Computed values

PET-MAD-S 1.6 (machine-learned potential) run on MgLaZn2In in I-4m2 finished: atomic volume = 22.0 Å³/atom